First-principles data

compound  symmetry  system  functional  cell length a [angstrom]  unit-cell edge length c [angstrom]  mean dopant–neighbour distance over the 12 closest atoms [angstrom]  ΔV/V (per-atom volumes) [%]
MgNb2Ir2  P4/mbm  W_Nb, 1 in 12  r2SCAN meta-GGA  7.669  2.929  2.886  -0.426